First-principles data

the reactant complex of the gas-phase ligand exchange Co(tmeda)Cl2 + SiH2I2 → Co(tmeda)ClI + SiH2ClI, quartet; tmeda: tetramethylethylenediamine by ωB97X-D3(BJ) => entropy at 298 K and 1 bar relative to the separated reactants -170.3 J/(mol K), total Hirshfeld charge on the first reactant's atoms 0.06 e, net spin population on the first reactant's atoms 2.99
bare wurtzite ZnO(10-10), surface Zn atom (bonded to 2 O, and to 2 Cl of the adsorbate; 1.3 Å above the adsorbate-free surface's top heavy atom) beside the adsorbed product of the step TiCl3* → TiCl2* + Cl* (earlier: TiCl4 dissociates at its bond to Cl), coverage 0.75 per nm² by r2SCAN ΔSCF on r2SCAN+rVV10 geometries (remark: its lab check passed, but had no case like this; the product may have lower forms) => core-level Zn 2p3/2 binding-energy shift (relative to the substrate's own line) 1.72 eV, initial-state part of the Zn 2p3/2 shift (relative to the substrate's own line) 1.58 eV, final-state (screening) part of the Zn 2p3/2 shift (relative to the substrate's own line) 0.14 eV
hydroxylated monoclinic HfO2(-111), with 2.3 terminal OH and 2.3 bridging OH per nm², surface Hf atom (bonded to 6 O, and to S of the adsorbate; 1.6 Å below the adsorbate-free surface's top heavy atom) beside reacted COS (turned into CHO2S (with OH from the slab, on Hf)), coverage 0.76 per nm² by PBEsol ΔSCF on r2SCAN+rVV10 geometries (remark: its lab check passed, but had no case like this; its calibration, in a metal, may not carry over; other products may be lower; less sure for a transition metal in a compound) => core-level Hf 4f7/2 binding energy (from the vacuum level of the adsorbate-free surface, calibrated to one measured line) 21.13 eV
hydroxylated monoclinic ZrO2(-111), with 4.5 bridging OH per nm², reaction O-H* + (O)2Zr(NEtMe)2* → (O)3Zr(NEtMe)* + HNEtMe (later ligand exchange; following O-H* + Zr(NEtMe)4 → O-Zr(NEtMe)3* + HNEtMe and then O-H* + O-Zr(NEtMe)3* → (O)2Zr(NEtMe)2* + HNEtMe; the grafted Zr is bonded to four O of the surface), 1.33 nm² cell by HSE06-D3(BJ)//r2SCAN+rVV10 (remark: not checked against measurements; the initial surface has a lower form) => reaction energy (to the separated products, at the best site found) 0.80 eV
adatom of vanadium on free-standing monolayer 2H-MoS2 by DFT-HSE06 (remark: a charge is only barely stable) => most stable charge with Fermi level in mid gap 1 e, highest stable charge 2 e, lowest stable charge 0.00 e
single zirconium adatom on a bare ZrN(100) surface by r2SCAN+rVV10 (remark: the program warned about an electronic state) => distance to the nearest N atom (at its lowest site) 2.08 Å, height above the clean surface's outermost atom (at its lowest site) 2.02 Å, Bader charge (at its lowest site) 0.14 e, magnitude of its Hirshfeld spin moment (at its lowest site) 1.05 μB
anatase titania (space group I41/amd, No. 141), Mn substitutional on Ti, charge +1, spin 2, about Cs symmetry, nucleus: O with 1 Mn at 1.94 Å and 2 Ti at 2.10 to 2.32 Å, 1.94 Å from the atom with the most spin by DD-PBE0 on HSE06 geometries (remark: a lower, rearranged state exists; a state with opposed spins is lower; the ground state is unsure) => isotropic ¹⁷O hyperfine coupling a -11.8 MHz, axial ¹⁷O hyperfine coupling b (A∥ = a + 2b) -30.5 MHz, quadrupole coupling eQVzz/h of ¹⁷O -12.2 MHz, net spin on the atom (in its Voronoi cell) 0.831 electrons
amorphous In-Ga-Zn-O (In:Ga:Zn = 4:1:1), O atom (bonded to 1 In and 2 Zn; 3.66 Å from the defect) at an O vacancy holding one H (charge +1; as H on metal; the missing O was bonded to 2 In, 1 Ga and 1 Zn; nearest metals Ga at 1.9 Å, In at 2.3 Å, Zn at 2.5 Å, In at 2.7 Å and In at 3.9 Å) by HSE06 on r2SCAN geometries (remark: such values missed their lab check; a learned potential made the glass) => quadrupole coupling C_Q of ¹⁷O 5.40 MHz
SiMe3(NHSiMe3) adsorbed on bare β-Si3N4(0001), coverage 0.67 per nm², reacted: split into Si2C5H16N (on N and Si) and CH3 (on Si), 1 Si-C bond opened by r2SCAN+rVV10 (remark: not checked against measurements; the surface is metastable, as it has a lower form; other products may be lower) => reactive adsorption energy from the gas (negative if exothermic) -5.46 eV
bare Ru(0001) surface, band of the Ru-C stretch of CH bonded to two C and Ru (mixed with the skeletal bend at CH bonded to two C and Ru; the lower in wavenumber of 2 such; 2 modes per cell) at the reacting site after the step RuCp2 → Ru(C5H5)* + C5H5*, 1.0 nm² cell by DFT-PBEsol (remark: such values missed their lab check in r2SCAN+rVV10; the product may have lower forms) => harmonic wavenumber (intensity-weighted mean) 312 cm-1
amorphous Ga-Zn oxide (Ga:Zn = 2:1), Ga atom (neighbours O at 1.84, 1.86 and 1.86 Å; H at 1.66 Å; nearest metal Zn at 2.73 Å; 1.66 Å from the defect) at an O vacancy holding one H (charge +1; as H on metal; the missing O was bonded to 3 Ga; nearest metals Ga at 1.8 Å, Ga at 1.9 Å, Ga at 2.9 Å, Ga at 3.5 Å and Zn at 3.5 Å) by HSE06 ΔSCF on r2SCAN geometries (remark: not checked against measurements; a learned potential made the glass; without the cell's charged background, about 0.2 eV higher per unit of positive charge) => core-level Ga 2p binding-energy shift (relative to its element's mean in the defect-free film) 0.24 eV
free pair of neutral osmium and iridium atoms, lowest electronic state found, relative to the separate atoms by scalar-relativistic LDA (remark: not checked against measurements) => interaction energy (1 Å apart) 295.3 eV
saddle point for C migration into the Al/Ru-terminated (110) surface of RuAl, 1.3 C atoms/nm², between its most stable site on the surface and that up to 2.15 Å deep by rev-vdW-DF2 => height of C above the clean surface's top atoms -0.52 Å, distance from C to the nearest Ru 1.90 Å, distance from C to the nearest Al 1.99 Å, Bader charge of C -1.16 e
cubic zinc(II) sulfide, Ru substitutional on Zn by DFT-HSE06 => highest stable charge 2 e, lowest stable charge -1 e
otherwise H-covered Si(001)-2×1, loss peak (mostly the Si-H stretch of SiH bonded to three Si) in the infrared difference spectrum (after less before, reacting groups only, field normal to the surface, 20 cm-1 line width) of the step H2O(g) → OH* + H* (at the two atoms of one dimer (bare Si and bare Ge)), 2.4 nm² cell by r2SCAN+rVV10 (remark: the product may have lower forms) => harmonic wavenumber 2157 cm-1
Si–Co–Si-terminated CoSi2(111) dosed from the pristine state to 8.2 adsorbed Cl per nm², reaction 1/2 Cl2(g) → Cl(surface), 1.10 nm² cell by rev-vdW-DF2//r2SCAN+rVV10 (remark: not checked against measurements) => mean reaction energy (from zero up to this coverage) -2.09 eV, mean reaction energy (from 3.6 per nm² up to this coverage) -2.22 eV
hydroxylated hexagonal La2O3(0001) surface at a coverage of 10.0 OH nm⁻², surface O atom (bonded to H and 2 La, and to Ti of the adsorbate; level with the adsorbate-free surface's top heavy atom; one of 2 alike) beside the adsorbed product of the step O-H* + TiCl4 → O-TiCl3* + HCl, coverage 0.83 per nm² by PBEsol ΔSCF on r2SCAN+rVV10 geometries (remark: its lab check passed, but had no case like this; one of several forms of this termination; the surface is metastable, as it has a lower form; the substrate's O line converged slowly; the product may have lower forms; a little less sure, as it converged slowly) => core-level O 1s binding-energy shift (relative to the substrate's own line) 2.37 eV
Al2O3 on SiO2 (both amorphous), O atom (bonded to 3 Al at 1.77 to 1.82 Å; 2.2 Å from the defect's centre; 2.8 Å into the amorphous Al2O3 from the interface) at an O vacancy (charge 0; 2.6 Å into the amorphous Al2O3 from the interface) in a stack by r2SCAN ΔSCF on HSE06 geometries (remark: atoms' shifts narrowly missed their lab check; one small model of the interface) => core-level O 1s binding-energy shift (relative to the mean line inside the amorphous Al2O3 without the defect) 0.61 eV
redox couple [Te(OH)6] + 2 e⁻ ⇌ [TeO3]²⁻ + 3 H2O (aq) by r2SCAN-D4/SMD//B3LYP-D4 with no outer waters and a literature proton hydration energy (remark: the same calculation in ωB97M-V/SMD missed its lab check; the method's mean absolute error on like measurements is 0.26 V) => standard reduction potential vs SHE 0.07 V
the reaction CoCp(CO)2* → Co(cyclo[CCHCHCHCH])(CO)2* + H* on Co/Si-terminated CoSi(100) precovered with 5.1 I per nm², 1.56 nm² cell by r2SCAN+rVV10//rev-vdW-DF2 (remark: the same calculation in rev-vdW-DF2 missed its lab check on clean surfaces' barriers; the barrier may be too high, as the path starts above the reactants' lowest state; the slab's lower magnetic state isn't used) => activation barrier from the adsorbed reactant 0.61 eV, energy of the transition state relative to the gas-phase reactant -0.06 eV, energy of the transition state less that on the clean surface, both relative to the gas 2.37 eV
Al(N(CH3)2)Br2 on Al-terminated D0_23 ZrAl3(110) by rev-vdW-DF2 => shortest bond from adsorbate Al to surface Al 2.84 Å, shortest bond from adsorbate Al to surface Zr 2.87 Å, shortest bond from adsorbate Br to surface Al 2.53 Å, shortest bond from adsorbate N to surface Al 2.02 Å, longest Al-Br bond length within the adsorbate 2.60 Å, Al-N bond length within the adsorbate 1.99 Å
interstitial H near the interface of ZrO2/SiO2 on Si(001), 0.7 Å into the amorphous SiO2 from interface 2, the first interface of SiO2 with ZrO2, bonded to 1 O at charge +1, bonded to 1 Si at charge -1 by TASK (remark: one site in one model; one charge is only metastable; includes a wider rearrangement of the stack; its depth differs with its charge; the same calculation in HSE06 missed its lab check) => transition level above valence band of Si (+1/-1) -0.34 eV
MgZnO2 (Pmc21) with Mo on 3.12% of the Mg sites (6.6×10²⁰ cm⁻³), ordered alloy, periodic array of neutral dopants, at the undoped r2SCAN lattice, site symmetry 1, no spin-orbit coupling by LAK on r2SCAN geometries (remark: not checked against measurements; another form is close in energy, and other methods may prefer it) => computed mean energy of the second-lowest majority-spin impurity band in the gap (above the valence band edge) 2.57 eV, computed bottom of the second-lowest majority-spin impurity band in the gap (above the valence band edge) 2.53 eV, computed top of the second-lowest majority-spin impurity band in the gap (above the valence band edge) 2.57 eV, filling of the second-lowest majority-spin impurity band in the gap 100 %, share on Mo of the second-lowest majority-spin impurity band in the gap 69 %, share on Mo's neighbors of the second-lowest majority-spin impurity band in the gap 22 %
bare Mo(110) surface, loss peak (mostly the antisymmetric deformation of CH3 bonded to three Mo) in the infrared difference spectrum (after less before, reacting groups only, field normal to the surface, 20 cm-1 line width) of the step Me* → CH2* + H* (earlier: Me is adsorbed alone), 1.1 nm² cell by r2SCAN+rVV10 (remark: such values missed their lab check in r2SCAN+rVV10; the product may have lower forms) => harmonic wavenumber 1296 cm-1
pristine Pt(111), O atom (in C4H10AlO; bonded to C and Al, and to Pt of the surface) of the adsorbed product of the step AlMe2(OiPr) → AlMe(OiPr)* + Me*, coverage 0.94 per nm² by PBEsol ΔSCF on r2SCAN+rVV10 geometries (remark: not checked against measurements; the program warned about the relaxation's electronic state; the product may have lower forms) => core-level O 1s binding-energy shift (relative to O bonded to C and Al in gaseous AlMe2(OiPr), after adding the adsorbate-free surface's work function) -0.40 eV
ferroelectric orthorhombic (Pca2_1) Hf0.5Zr0.5O2(111) sandwiched between short-circuited Ir(111) electrodes, 6 cation planes thick, ordered alloy, fcc Ir strained to fit the film, abrupt single-domain model, polarization counted from cubic fluorite, with 1/2 O removed and 1/2 F added for each outermost cation at its top interface, polarized toward the top interface by HSE06 band edges on the r2SCAN+rVV10 line-up (remark: this method missed its lab check) => electron barrier (interface that the polarization points away from) 2.50 eV, electron barrier (interface that the polarization points toward) 2.48 eV, hole barrier (interface that the polarization points away from) 3.21 eV, hole barrier (interface that the polarization points toward) 3.24 eV
cuprite dicopper oxide, interstitial N diffusion, path: the lowest for long-range travel, charge +1 by DFT-HSE06 (remark: a rival form or path lies close; the supercell may bias an open shell's anisotropy; not checked against measurements) => slope of the migration barrier with tensile biaxial strain in the (001) plane (minimum over orientations) -15 meV/%, slope of the migration barrier with tensile biaxial strain in the (001) plane (maximum over orientations) 54 meV/%, slope of the migration barrier with tensile strain under uniaxial stress along [110] (minimum over orientations) -33 meV/%, slope of the migration barrier with tensile strain under uniaxial stress along [110] (maximum over orientations) 50 meV/%
amorphous InGaZnO4 of low density (5.24 g/cm³), O atom (bonded to 3 In; 2.96 Å from the defect) at an O vacancy with one H 3.7 Å away (charge -1; as H on metal; the missing O was bonded to 1 In and 2 Zn; the metals nearest to the vacant site are In at 1.7 Å, Zn at 1.8 Å, Zn at 1.9 Å, Zn at 2.5 Å and Zn at 3.2 Å) by LAK on r2SCAN geometries (remark: such values missed their lab check; a learned potential made the glass; metals trap two of the electrons, and in HSE06 such forms are almost never as stable as charge +1) => quadrupole coupling C_Q of ¹⁷O 4.49 MHz
SiO2(101) (α-cristobalite, 4.9 single silanols/nm²), gain peak (mostly the O-H stretch of weakly hydrogen-bonded OH bonded to Si; the 3rd highest in wavenumber of 3 such) in the infrared difference spectrum (after less before, reacting groups only, field normal to the surface, 20 cm-1 line width) of the step O-MoOCl3* + H → O-MoOCl2* + HCl (earlier: MoOCl4 binds at O-H and loses Cl as HCl), 1.6 nm² cell by r2SCAN+rVV10 (remark: not checked against measurements; the product may have lower forms) => infrared intensity gained (per cell, as that of one line of the same height) 94 km/mol
gaseous Cu(nacnac)(NCMe), name: (acetonitrile)(N,N'-dimethyl-2,4-pentanediiminato)copper by ωB97X-D3(BJ) => Hirshfeld charge on the Cu atom 0.44 e, Hirshfeld charge on the N,N'-dimethyl-2,4-pentanediiminato ligand -0.34 e, Hirshfeld charge on the acetonitrile ligand -0.10 e
a-In-Ga-O (cation ratio In:Ga = 1:5), H atom (of a hydroxyl; nearest O at 0.970 and 2.09 Å; its O has Ga at 1.96 Å (which has 5 O), Ga at 2.20 Å (6 O), In at 2.34 Å (4 O)) at interstitial H (charge -1; as a hydroxyl; nearest metals Ga at 2.3 Å, Ga at 2.7 Å, Ga at 2.7 Å, Ga at 2.7 Å and In at 2.8 Å) by HSE06 on r2SCAN geometries (remark: such values missed their lab check, which had only other elements; a learned potential made the glass; metals trap two of the electrons, and in HSE06 such forms are almost never as stable as charge +1; includes a lasting rearrangement of the glass) => quadrupole coupling C_Q of ²H 0.284 MHz, field-gradient asymmetry η 0.07
Ti at the coincidence interface of Ir(111) with Ti(0001), one solute atom per 1.02 nm², matched at 16:13 surface cells, rotated by 13.9°, Ti strained by 2.7% and 2.7% by DFT-r2SCAN (remark: not checked against measurements; an idealized interface, with no sites tried inside the Ti; the interface's composition is only metastable; the conductor would break within itself first) => free-surface segregation energy from a substitutional site in bulk Ir (negative if bound) (solute on the Ir fracture surface) -0.29 eV